DFT results

Within r2SCAN+rVV10, the reaction O-ZrCl(OH)2* + H2O → O-Zr(OH)3* + HCl (co-reactant's ligand exchange; following O-H* + ZrCl4 → O-ZrCl3* + HCl and then O-ZrCl3* + H2O → O-ZrCl2(OH)* + HCl and then O-ZrCl2(OH)* + H2O → O-ZrCl(OH)2* + HCl; the grafted Zr is bonded to one O and one OH of the surface) on α-cristobalite SiO2(101) slab with 4.9 single Si–OH groups per square nanometer of surface (simulation cell of area 1.63 nm²) (remark: this method missed its lab check on barriers; the saddle may be that of another motion) is found to have an activation barrier (from the adsorbed state) of 0.89 eV, a transition-state energy (relative to the separated reactants) of 0.08 eV, a reverse barrier (from the adsorbed products) of 0.09 eV and an overall barrier (largest rise from any state to a later one, desorption included) of 1.20 eV.